First-principles data

1. Ta3CN2(0 1 0) (Amm2, orthorhombic), t_film = 18.5 Å: DFT (PBE) surface energy 3.05 J/m2
2. chalcopyrite cadmium tin arsenide(1 1 0), t_film = 4.3 Å: DFT (PBE) (remark: doubtful: it includes the strain energy of another functional's geometry) surface energy 0.37 J/m2
3. orthorhombic dicalcium germanide(0 1 0), t_film = 9.6 Å: r2SCAN meta-GGA ionization energy 2.95 eV
4. WNbSe4 (C2/m, monoclinic), nanosheet, number of layers: 1: r2SCAN+rVV10 work function 5.51 eV
5. hafnium carbide (Immm, orthorhombic): DFT (PBEsol) density of states within about 0.4 eV of the Fermi level 0.148 states/eV per atom, Drude plasma energy (mean over directions) 3.564 eV, resistivity times mean free path, ρλ (mean over directions) 26.94 10⁻¹⁶ Ω m²
6. GeSi2(11-20) (P3m1, trigonal), H-terminated 7.8 Å slab: DFT (PBE) (remark: doubtful: it includes the strain energy of another functional's geometry) surface energy relative to the bulk and H2 molecules 0.180 J/m²
7. body-centered cubic rubidium, substitutional cesium, substitution level 1/32: DFT (PBEsol) substitution energy -0.01 eV
8. TiHfN2 (P2/m, monoclinic), tungsten at the titanium position (site 2 of 2), substitution level 1/6: DFT (PBE) density of states within about 0.4 eV of the Fermi level 0.417 states/eV per atom
9. CdPtY, slab model of the (110) surface, film thickness ~8 Å: DFT (PBEsol) work function 3.89 eV
10. In3PAsSb (Imm2): r2SCAN meta-GGA formation energy -0.30 eV/atom
11. In2Zn3S6 (P3m1, trigonal), neutral indium vacancy (6-fold site), supercell size: 33 atoms, reference: pure elements: DFT-LDA (remark: doubtful: it includes the strain energy of another functional's geometry) formation energy 5.05 eV
12. AlMo3(0 1 0) (Immm, orthorhombic), t_film = 6.6 Å: r2SCAN meta-GGA density of states within about 0.2 eV of the Fermi level 0.791 states/eV per atom
13. GeCSi10 (Cm, monoclinic): DFT-LDA formation energy 0.14 eV/atom
14. face-centered cubic copper(1 1 0), t_film = 9.0 Å: MEAM (force field) surface energy 1.41 J/m2; vs measured: Cu (Fm-3m): mean surface energy 1.65 J/m²
15. Mo3W2N5 (P-6m2, hexagonal), neutral tungsten-on-molybdenum antisite (site 1 of 2), supercell size: 40 atoms, reference: pure elements: SevenNet-l3i5 (machine-learned potential) formation energy 0.47 eV
16. vanadium dioxide, slab model of the (001) surface, thickness ≈ 7 Å, Nb substituted for the outermost V: DFT (PBE) work function 4.07 eV